Q: What does MACE-MPA-0 (machine-learned potential) give for Zn$_{2}$InGa$_{3}$O$_{8}$ (#166)?
A: The elastic constant C44 is 61.50 GPa, the Poisson's ratio (Hill average) is 0.310, the longitudinal speed of sound in a polycrystal is 6.435 km/s, the transverse speed of sound in a polycrystal is 3.376 km/s and the elastic Debye temperature is 499.2 K.

Task: estimate the DFT (PBEsol) result for Ir.
Answer: elastic constant C44 286.5 GPa, Poisson's ratio (Hill average) 0.240, longitudinal speed of sound in a polycrystal 5.601 km/s, transverse speed of sound in a polycrystal 3.275 km/s and elastic Debye temperature 448.1 K
Experiment gives it a C44 of 256 GPa (fcc, 298 K), a Poisson's ratio of 0.26, a longitudinal speed of sound of 5.38 km/s (298 K), a transverse speed of sound of 3.145 km/s (298 K, quasi-isotropic) and a Debye temperature of 420 K (calorimetric, limit T to 0 K).

Q: What does PET-OMat-S (machine-learned potential) give for TiCrN$_{2}$ (#164)?
A: The elastic constant C44 is 155.4 GPa, the Poisson's ratio (Hill average) is 0.247, the longitudinal speed of sound in a polycrystal is 8.415 km/s, the transverse speed of sound in a polycrystal is 4.877 km/s and the elastic Debye temperature is 768.9 K.

Task: estimate the PET-MAD-S 1.6 (machine-learned potential) result for InGaAlSb3 (P3m1).
Answer: elastic constant C44 20.55 GPa